{"compound": "(Ca, O)-codoped rock-salt Al0.67Sc0.33N with 8.33% of the cations replaced by Ca and 8.33% of the anions by O", "system": "unstressed, disorder represented by a single Al28Sc16Ca4N44O4 quasirandom cell", "method": "HSE06 on r²SCAN+rVV10 geometries", "remark": "this method missed its lab check", "theoretical band gap (counting any defect levels) [eV]": 2.65}
{"compound": "amorphous SiO2 surface with OH at an areal density of 4.1 nm⁻²", "system": "N atom (in C3H8HfN; bonded to 2 C and Hf) of the adsorbed product of the step O-H* + (O)2Hf(NEtMe)2* → (O)3Hf(NEtMe)* + HNEtMe (earlier: Hf(NEtMe)4 binds at O-H and loses NEtMe as HNEtMe, then the grafted group loses NEtMe as HNEtMe to another O-H), θ = 0.69 nm⁻²", "method": "r²SCAN ΔSCF on r²SCAN+rVV10 geometries", "remark": "its lab check passed, but had no case like this; one small patch, and a learned potential made the glass; the surface is metastable, as it has a lower form; the product may have lower forms", "core-level N 1s binding energy (from the vacuum level of the adsorbate-free surface, calibrated to one measured line) [eV]": 403.68}
{"compound": "W at the Σ11 (113)[1-10] symmetric tilt grain boundary in fcc Cu", "system": "one solute atom per 0.85 nm²", "method": "r2SCAN", "remark": "only its sign was checked against measurements", "Rice-Wang change in the work of separation per solute atom (negative if embrittling) (solute at its most stable site on either fracture surface) [eV]": -0.07, "change in the work of separation per area (solute at its most stable site on either fracture surface) [J/m²]": -0.01}
{"compound": "amorphous hydrogenated silicon with 10 at.% hydrogen content (simulated as H12Si108)", "system": "one Ar atom", "method": "PBE0-D3(BJ) on r²SCAN+rVV10 geometries", "remark": "not checked against measurements; a learned potential made the glass", "barrier to permeation (highest point of the easiest path through the glass, relative to the free gas, median over 5 cells) [eV]": 3.88, "barrier to diffusion (highest point of the easiest path through the glass, relative to the lowest site, median over 5 cells) [eV]": 4.09}
{"compound": "BH3* + F* → BH2* + HF* on Mo(110) (10.7 F/nm² precoverage)", "system": "A = 1.12 nm²", "method": "harmonic transition-state theory on rev-vdW-DF2", "remark": "this method missed its lab check on clean surfaces' barriers; the layer rearranges into a higher form than its reference, and a lower one may exist; the layer has a lower arrangement that the search missed", "log10 of the forward rate constant in s⁻¹ (200 °C, per site at unit coverages)": -4.1, "log10 of the forward rate constant in s⁻¹ (300 °C, per site at unit coverages)": -1.1, "log10 of the forward rate constant in s⁻¹ (400 °C, per site at unit coverages)": 1.1}
{"compound": "outward migration of nitrogen at Rh(100)", "system": "1.7 at./nm² of N, subsurface-to-surface migration between the most stable sites, starting depth up to 2.15 Å", "method": "RPBE + harmonic transition-state theory on rescaled rev-vdW-DF2 geometries and vibrations", "log10 of the rate constant in s⁻¹ (200 °C)": 12.3, "log10 of the rate constant in s⁻¹ (300 °C)": 12.4, "log10 of the rate constant in s⁻¹ (400 °C)": 12.5}
{"compound": "titanium", "space_group": "P63/mmc", "system": "molybdenum diffusion by exchange with a vacancy, on the Ti sublattice, in a pair with one Ti vacancy", "method": "r2SCAN", "magnetic moment of Mo (at the transition state) [μB]": 0.0, "relaxation volume (at the transition state) [Å³]": -10.7, "shortest Mo-Ti distance (at the transition state) [Å]": 2.58}
{"compound": "amorphous Al3O3N network", "system": "reaction Al-O + H2O → Al-OH + H-O of one molecule with one Al-O bond, at one 1.74 Å bond picked for a low transition state, with the attacked Al bonded to 3 O and 1 N, and the leaving O to 3 Al at angles of 117° and 126° to the bond, with the molecule beside it, before it reacts", "method": "r²SCAN+rVV10", "remark": "a learned potential made the glass; other bonds change too", "Bader charge of the attacked Al [e]": 2.46, "Bader charge of the leaving O [e]": -1.62, "Bader charge of the molecule's O [e]": -1.44, "Bader charge of the transferred H [e]": 0.65}
{"compound": "gas-phase electron-impact dissociative ionization e + NHCl2 → NCl2⁺ + H + 2e", "method": "ωB97M-V//ωB97X-D3(BJ)", "remark": "not checked against measurements", "thermochemical threshold energy at 0 K [eV]": 13.38}
{"compound": "Al9Co2", "space_group": "P21/c", "system": "r2SCAN-optimized geometry with lattice parameters a < b < c", "method": "r2SCAN", "product ρλ of resistivity and mean free path (constant mean free path, from the conductivity's mean over directions) [×10⁻¹⁶ Ω m²]": 26.2}
{"compound": "wurtzite Al0.67Sc0.33N(0001) capacitor with short-circuited Pt(111) electrodes", "system": "8 cation planes thick, ordered alloy with zigzag chains of the rarer cation, fcc Pt strained to fit the film, single domain, with 1 N added for each outermost cation at its top interface, at the top electrode", "method": "LDA on r²SCAN+rVV10 geometries", "remark": "the same calculation in r2SCAN+rVV10 missed its lab check; an interface reacted; includes any change in the interface's bonding", "change in the electron barrier on polarization switching (pointing away from the electrode minus toward it) [eV]": 0.44}
{"compound": "*CH2CHC(O)CHCHCHCH → *CH2CHC(O)CHCHCHC + *H over Ni(111)", "method": "harmonic transition-state theory on optB88-vdW//rev-vdW-DF2", "remark": "the same calculation in rev-vdW-DF2 missed its lab check on barriers; close to its periodic image, so may depend on the cell's size", "log10 of the forward rate constant in s⁻¹ (200 °C)": 7.7, "log10 of the forward rate constant in s⁻¹ (300 °C)": 8.7, "log10 of the forward rate constant in s⁻¹ (400 °C)": 9.4, "log10 of the backward rate constant in s⁻¹ (300 °C, per site at unit coverages)": 8.1}
{"compound": "gaseous MoF5(NCO)", "system": "name: pentafluoro(isocyanato)molybdenum", "method": "r²SCAN-D4//ωB97X-D3(BJ)", "remark": "not checked against measurements", "vertical ionization energy [eV]": 12.07, "adiabatic ionization energy [eV]": 11.15, "vertical electron affinity [eV]": 3.17}
{"compound": "a-In–Ga–Zn–O with cation ratio In:Ga:Zn = 2:1:2", "system": "O atom (bonded to 1 In, 2 Ga and 1 Zn; 3.90 Å from the defect) at an O vacancy (charge +2; the missing O was bonded to 2 In, 1 Ga and 1 Zn; nearest metals Zn at 2.0 Å, Ga at 2.4 Å, In at 2.4 Å, In at 2.4 Å and Zn at 3.2 Å)", "method": "r2SCAN", "remark": "such values missed their lab check; a learned potential made the glass; includes a lasting rearrangement of the glass; the sign means little, as η is near 1", "quadrupole coupling C_Q of ¹⁷O [MHz]": 2.87, "field-gradient asymmetry η": 0.99}
{"compound": "C at the Rh(111)/TiN(111) coincidence interface with Ti-terminated TiN", "system": "one solute atom per 1.00 nm², with TiN strained -0.4% and -0.4% to fit a 16:13 surface-cell match at 13.9° rotation", "method": "r2SCAN", "remark": "this method missed its lab check; an idealized interface, with no sites tried inside the TiN; the conductor would break within itself first", "Rice-Wang change in the work of separation per solute atom (negative if embrittling) (solute on the TiN fracture surface) [eV]": -0.20, "change in the work of separation per area (solute on the TiN fracture surface) [J/m²]": -0.03}
{"compound": "monolayer In2Se3 with the α-In2Se3-type structure", "system": "relaxed from a polar start, fourfold metal below and sixfold above", "method": "HSE06 on r²SCAN+rVV10 geometries", "remark": "not checked against measurements; another form is lower than the polar one", "out-of-plane 2D polarization (positive upward) [pC/m]": -12.36, "electrostatic potential step (vacuum above minus below) [V]": -1.396}
{"compound": "amorphous form of InGaZnO4", "system": "O atom (bonded to 1 Ga and 3 Zn; 3.02 Å from the defect) at interstitial H (charge -1; as H on metal; nearest metals Zn at 1.6 Å, Ga at 1.8 Å, Ga at 2.7 Å, In at 3.1 Å and Ga at 3.3 Å)", "method": "LAK on r²SCAN geometries", "remark": "such values missed their lab check; a learned potential made the glass; usually not the lowest form at this charge", "quadrupole coupling C_Q of ¹⁷O [MHz]": -2.04}
{"compound": "oxygen vacancy close to the interface between amorphous SiO2 and (010) β-Ga2O3", "system": "0.8 Å into the β-Ga2O3 from interface 1, total charge +1, reaction: H in the O vacancy → the vacancy + H on a nearby anion", "method": "r²SCAN + transition-state theory with a kT/h prefactor", "remark": "one path at one site in one model; an end point may not be fully relaxed; not checked against measurements", "log10 of the zero-point-corrected forward rate per second (at 125 °C)": -8.3, "log10 of the zero-point-corrected forward rate per second (at 400 °C)": 0.6}
{"compound": "clean (0001) surface of ruthenium", "system": "surface Ru atom (bonded to 9 Ru, and to 2 C of the adsorbate; 0.1 Å above the adsorbate-free surface's top heavy atom; one of 2 alike) beside intact adsorbed C2H2, θ = 0.99 nm⁻²", "method": "RPBE ΔSCF on r²SCAN+rVV10 geometries", "core-level Ru 3d5/2 binding energy (from the Fermi level, calibrated to one measured line) [eV]": 279.86, "core-level Ru 3d5/2 binding-energy shift (relative to the substrate's own line) [eV]": -0.13}
{"compound": "Ge(100)-(2×1), with one H on each dimer atom", "system": "reaction Ge-H* + SiH3(NiPr2) → Ge-SiH3* + HNiPr2 (ligand exchange on a hydrogen-ended surface), 1.28 nm² cell", "method": "r²SCAN+rVV10", "length of the new Si-Ge bond in the product [Å]": 2.37}
{"compound": "diffusion of the Si self-interstitial along the (112)[1-10] symmetric tilt grain boundary in C11b MoSi2", "method": "PBEsol", "remark": "not checked against measurements", "segregation energy from the same defect in bulk MoSi2 (negative if bound) [eV]": -4.64}
{"compound": "a parallel bilayer of SnSe2 on ZrSe2 in AbC BcA stacking", "system": "sites lettered from the bottom, anions in capitals, strained to a common lattice", "method": "LDA", "remark": "not checked against measurements", "energy relative to AbC AbC stacking [meV per unit cell]": 32.65, "interlayer spacing between the facing atomic planes [Å]": 2.943, "electrostatic potential step (vacuum above minus below) [mV]": -118.0, "interlayer shear mode of rigid layers [cm-1]": 11.2, "interlayer breathing mode of rigid layers [cm-1]": 31.2}
{"compound": "CHC(CH)NCH adspecies on the Si termination of CoSi2(111)", "method": "rev-vdW-DF2", "net Bader charge on the adsorbate [e]": -2.09, "work function change on adsorption (one adsorbate per 1.12 nm²) [eV]": -0.40, "highest harmonic wavenumber of the adsorbate [cm-1]": 3079}
{"compound": "gaseous As(NMe2)", "method": "ωB97M-V//PBE0-D3(BJ)", "remark": "spin-contaminated; a ground state's spin is unsure", "ground-state spin multiplicity": 1}